According to DFT (PBE), rhombohedral PbHgSe2 in R-3m (at 3 GPa) has a density of states within about 0.2 eV of the Fermi level of 0.180 states/eV per atom and a mean Fermi velocity of 4.881 10⁵ m/s.